Computed values

## (10-10)-oriented HfPdSi surface (P-62m, No. 189), 13.2 Å thin film
HISS results
DOS within ~0.2 eV of E_F: 0.213 states/eV per atom